Calculated properties

According to HSE06, Cu2GaF6 in No. 58 has a high-frequency dielectric constant ε_∞ of 5.25, a refraction index of 2.29, an optical birefringence of 1.768, a below-bandgap Fresnel reflectance of 0.154 and an electronic contribution to the polarizability of 15.9 Å³ per formula unit.